crystal & space group & case & functional & remark & result \\
\hline
TiP$_2$O$_6$F$_2$ & P$\bar{3}$m1 & ε$_{biax}$ = -0.75% in the (0001) plane & optB88-vdW & doubtful: it relaxed to a cell whose proportions differ from the given one's by over 8% & energy relative to the unstrained cell 1.060 meV/atom; mean in-plane stress, positive in tension -1.877 GPa \\
Al$_2$Mg$_2$Se$_3$Te$_2$ & P$\bar{3}$m1 & - & PET-OMAD-S+D3(BJ) (machine-learned potential) & - & volume 24.4 Å³/atom \\
tetragonal ZrSrO$_3$ & I4/mcm & - & r2SCAN+D3(BJ)-ATM & - & highest zone-centre vibration of the computed cell 813.5 cm⁻¹ \\
AlScO$_3$ & Pmc2$_1$ & - & r2SCAN+rVV10 & - & hole mass (harmonic mean over directions) 1.014 m_e \\
Mg$_2$SSe & P3m1 & - & PBEsol on HSE06 bands+SOC & - & electron mobility at 300 K (mean over directions) 234.4 cm²/(V s); electron mobility at 300 K (in the basal plane) 242.6 cm²/(V s); electron mobility at 300 K (along c) 218.0 cm²/(V s); hole mobility at 300 K (mean over directions) 14.64 cm²/(V s); hole mobility at 300 K (in the basal plane) 20.90 cm²/(V s); hole mobility at 300 K (along c) 2.137 cm²/(V s) \\
CaB2HfO6 & R-3c & - & HISS+SOC & - & calculated smallest direct gap 8.005 eV \\
In$_2$Ba$_2$O$_5$ & C2/m & - & r2SCAN & - & electron effective mass 0.33 m_e \\
Pb$_2$Ag$_2$Se$_3$ & C2/m & - & PBEsol & without LO-TO splitting & highest zone-center phonon 179 cm-1 \\
Sc$_2$La$_4$O$_9$ & Cm & - & r2SCAN & - & highest zone-centre vibration of the computed cell 607.0 cm⁻¹ \\
Nb$_5$Hf & Cmmm & - & HSE06 & - & bulk modulus 159 GPa \\
orthorhombic AgCNS & Pnnm & -3% biaxial strain in the (001) plane, other dimensions held & r2SCAN & - & static dielectric constant 8.3 \\
MgZnS2 & P-4m2 & +1% biaxial strain in the (001) plane & PBEsol & - & calculated band gap 2.48 eV \\
Cu$_2$Nb & P6/mmm & - & PBEsol+DMFT & - & largest lasting moment of a d shell in the paramagnet 0.058 μB; largest instantaneous moment of a d shell 1.757 μB; mass enhancement of the quasiparticles 1.092 \\
ZnCu$_2$SiS$_4$ & Pc & - & PBEsol & without LO-TO splitting & highest zone-center phonon 504 cm-1 \\
La6As3P & Cm & - & PBEsol & - & volume 32.0 Å³/atom \\
Ga$_4$PAs$_2$Sb & Pmm2 & - & PBEsol & - & formation energy -0.26 eV/atom \\
Zn$_5$S$_4$Te & R3m & at 1.5 GPa & HSE06 & without LO-TO splitting & highest zone-center phonon 346 cm-1 \\
CoNiW2Sb4 & P-3m1 & - & PBEsol+DMFT & - & largest lasting moment of a d shell in the paramagnet 0.110 μB; largest instantaneous moment of a d shell 1.319 μB; mass enhancement of the quasiparticles 1.153 \\
Zn$_3$CdSe$_3$Te & P3m1 & +1.5% strain applied along the [11$\bar{2}$0] axis & optPBE-vdW & - & lowest optical phonon at the zone centre (negative if imaginary) 26.26 cm⁻¹ \\
In2Al2NSb3 & P3m1 & - & LDA & - & volume 26.2 Å³/atom \\
BiLaNa$_2$Te$_2$S$_2$ & P2/m & - & PBEsol & doubtful & electron effective mass 0.22 m_e \\
NiPtCu8 & P4/m & +1.6% biaxial strain in the (001) plane & EAM (force field) & without LO-TO splitting & highest zone-center phonon 283 cm-1 \\
Al$_2$LiKSi$_2$ & P4mm & - & r2SCAN & - & calculated band gap 0.00 eV \\
SrBaNaO$_6$I & F$\bar{4}$3m & - & HSE06 & doubtful & hole mass (harmonic mean over directions) 1.683 m_e \\